When an extra Re atom in amorphous TaC (relaxed from the largest voids, mean over sites) is calculated with DFT (r2SCAN) (remark: this method missed its lab check; a learned potential made the glass; the glass settled further at some sites; other atoms move most in some hops; single hops understate the barrier to diffusion), the minimum migration energy for one hop is 1.52 eV.